Computed values

| Formula | Space group | Case | Functional | Remark | E_rel (reference: P-6m2 ordering, 38% unlike pairs) [meV per atom] |
|---|---|---|---|---|---|
| hexagonal Ca3SSe2 | P-6m2 | P-6m2 ordering, 25% unlike pairs | RPBE | doubtful: it includes the strain energy of another functional's geometry | -9.841 |
| K3ClBr2 | P3m1 | P3m1 order with 31% unlike pairs | DFT (PBEsol) | - | 0.689 |